DFT results

| compound | symmetry | case | functional | remark | substitution energy E_sub [eV] |
|---|---|---|---|---|---|
| GaCu4Pd7 | P-3m1 | Pt on the Pd site (next to 6 Cu and 8 Pd), sublattice concentration 1/21 | r2SCAN | - | 0.0 |
| InBa3Se4Br | Fmmm | S on the Br site, sublattice concentration 1/4 | BEEF-vdW | doubtful: it includes the strain energy of another functional's geometry | 2.2 |
| RhIr4La2Ge3 | C222 | Pt on the Ir site (site 1 of 3), sublattice concentration 1/12 | HSE06 | doubtful: it includes the strain energy of another functional's geometry | -0.1 |
| TiZrHf2N4 | R-3m | Mo on the Hf site, sublattice concentration 1/8 | PBEsol | - | 3.0 |
| Ti2FeO5 | P-1 | S on the O site (next to 2 Fe and 2 Ti), sublattice concentration 1/20 | HSE06 | doubtful: it includes the strain energy of another functional's geometry | 3.6 |
| Ga2Mo2C | P63/mmc | Al on the Mo site, sublattice concentration 1/16 | r2SCAN+D3(BJ)-ATM | doubtful | 0.9 |
| AlHg2AgTe4 | I-42m | Pt on the Ag site, sublattice concentration 1/4 | HSE06 | doubtful: it includes the strain energy of another functional's geometry | 1.0 |
| Ni2HfSi2 | I4/mmm | Al on the Ni site, sublattice concentration 1/10 | PET-OMat-S (machine-learned potential) | - | 0.9 |
| Sr2CuO2ClBr | I4mm | La substituting for Sr (site 1 of 2), 1 in 10 | SCAN+rVV10 | doubtful: it includes the strain energy of another functional's geometry | -1.7 |
| cubic Gd2O3 | - | Cd on the Gd site (site 2 of 2), sublattice concentration 1/16 | HSE06 | - | 8.5 |
| CoMnGe | P63/mmc | Rh on the Co site, sublattice concentration 1/12 | PBEsol | - | -0.1 |
| Zn4Pt3La2Mg | C222 | Hg on the Zn site (site 1 of 3), sublattice concentration 1/12 | PET-MAD-S 1.6 (machine-learned potential) | - | 0.6 |
| Co3Si | P63/mmc | Sn on the Co site, sublattice concentration 1/18 | PBEsol | - | 1.9 |
| GaIn7Se6S2 | P3m1 | Cd on the In site (site 2 of 7), sublattice concentration 1/21 | LDA | doubtful: it includes the strain energy of another functional's geometry | 0.9 |
| NiSi | Pmmn | Ga on the Ni site, sublattice concentration 1/16 | WC | doubtful: it includes the strain energy of another functional's geometry | 3.0 |
| tetragonal GaAgS2 | - | Nb on the Ag site, sublattice concentration 1/8 | r2SCAN+rVV10 | doubtful: it includes the strain energy of another functional's geometry | 2.2 |
| Ca3SiO | Imma | In substituting for Ca (11-fold site), 1 in 18 | r2SCAN | - | 2.2 |
| Sc6P2Te3S | P-1 | Se on the P site, sublattice concentration 1/6 | r2SCAN | - | 0.0 |
| Sr2Au | I4/mcm | Cu substituting for Au, 1 in 8 | HSE06 | doubtful: it includes the strain energy of another functional's geometry | 1.5 |
| AlGaS3 | R32 | Se on the S site (site 1 of 2), sublattice concentration 1/24 | revTPSS | doubtful: it includes the strain energy of another functional's geometry | 0.4 |
| ScYCS | R3m | Pb on the Y site, sublattice concentration 1/13 | r2SCAN+rVV10 | - | 4.6 |
| SnZnAsSb | I212121 | Al on the Sn site, sublattice concentration 1/8 | N12 | - | 0.1 |
| CuAu-type InCuS2 | - | Pb on the In site, sublattice concentration 1/8 | PBEsol | - | 1.3 |
| ordered W0.75Mo0.25Se2 | P-6m2 | Sb on the Se site (site 4 of 4), sublattice concentration 1/24 | rMS-RPBEl | doubtful: it includes the strain energy of another functional's geometry | 2.1 |